Simulation summary

trigonal Cu5NiRu2 (11-20) surface (space group P3m1, No. 156), 6.4 Å thick layer by PET-OMat-S (machine-learned potential) => γ_surf 1.96 J m⁻²
monoclinic yttrium monocarbide (YC) (space group C2/m, No. 12), (010) slab, 8.7 Å thick layer by r2SCAN+SOC (remark: doubtful: it includes the strain energy of another functional's geometry) => γ_surf 1.50 J m⁻²
tetragonal CuGa4Y5 (110) surface (space group P4/mmm, No. 123), 7.4 Å thick layer by PET-MAD-S 1.6 (machine-learned potential) => γ_surf 1.06 J m⁻²
rhombohedral Bi4CdGa4S (010) surface (space group R3m, No. 160), 4.4 Å thick layer by HISS (remark: doubtful: it includes the strain energy of another functional's geometry) => γ_surf 0.31 J m⁻²
tetragonal AuPdTi (110) surface (space group I4mm, No. 107), 9.4 Å thick layer by r2SCAN+SOC => γ_surf 1.58 J m⁻²
Ti2GaC (space group R-3m), (11-20) surface, 9.1 Å film by DFT (r2SCAN) => γ_surf 2.56 J m⁻²
RhPd5 (space group P4/mmm), (110) surface, 3.9 Å film by hybrid DFT (HSE06) (remark: doubtful: it includes the strain energy of another functional's geometry) => γ_surf 1.65 J m⁻²
monoclinic Sn2SrZn (010) surface (space group P2_1/m, No. 11), 6.8 Å thick layer by DFT (r2SCAN) (remark: doubtful: the reference from which the result counts may be unsound) => γ_surf 0.65 J m⁻²
tetragonal Co5TaV2 (100) surface (space group I4/mmm, No. 139), 7.2 Å thick layer by DFT-PBEsol => γ_surf 3.28 J m⁻²
tetragonal Ti2ZnZr3 (110) surface (space group P4/mmm, No. 123), 6.4 Å thick layer by DFT (LDA) (remark: doubtful: it includes the strain energy of another functional's geometry) => γ_surf 1.71 J m⁻²
tetragonal BiCeOS2 (100) surface (space group P4/nmm, No. 129), 8.1 Å thick layer by DFT (r2SCAN) (remark: doubtful: it includes the strain energy of another functional's geometry) => γ_surf 0.55 J m⁻²
tetragonal Au4Cu3 (100) surface (space group I4/mmm, No. 139), 5.8 Å thick layer by optPBE-vdW (remark: doubtful: it includes the strain energy of another functional's geometry) => γ_surf 1.08 J m⁻²